First-principles data

We ran HSE06-D3(BJ)//r²SCAN+rVV10 on the etch reaction HfF4(s) + 2 CH4(g) → HfF2(CH3)2(g) + 2 HF(g) of bulk HfF<sub>4</sub> crystal [C2/c] (remark: only r2SCAN+rVV10 has a lab check's verdict) and found that its ΔE<sub>overall</sub> per atom removed is 6.83 eV.

We ran rev-vdW-DF2//r²SCAN+rVV10 on the reaction Hf* + 4 F* + SiH4(g) → Hf vacancy + HfHF3(g) + SiH3F(g) at a top Hf atom (originally bonded to already come out onto the surface, 6.3 Å from its site, and has 6 F) on fluorinated (-111) surface of monoclinic HfO<sub>2</sub> with 18.3 F atoms per nm² (restructured surface, 1.31 nm² supercell) (remark: r2SCAN+rVV10 missed its lab check on which materials etch; the surface has many rebuilt forms, and lower ones may exist; the surface is metastable, as it has a lower form) and found that its ΔE<sub>overall</sub> per atom removed is 3.23 eV.

We ran RPBE//r²SCAN+rVV10 on the reaction Al* + 3 F* + 3 SiI4(g) → Al vacancy + AlI3(g) + 3 SiFI3(g) at a top Al atom (originally bonded to 5 F) on fivefold-coordinated site on the α-AlF<sub>3</sub> (01-12) surface (cell area 1.92 nm²) (remark: r2SCAN+rVV10 missed its lab check on which materials etch) and found that its ΔE<sub>overall</sub> per atom removed is 2.61 eV.

We ran ωB97M-V//r²SCAN+rVV10 on the reaction Al* + 3 F* + 3 SiBr4(g) → Al vacancy + AlBr3(g) + 3 SiFBr3(g) at a top Al atom (originally bonded to 3 O and 3 F) on F-terminated α-Al<sub>2</sub>O<sub>3</sub>(0001) (15.3 F/nm²) (cell area 1.37 nm²) (remark: r2SCAN+rVV10 missed its lab check on which materials etch) and found that its ΔE<sub>overall</sub> per atom removed is 3.72 eV.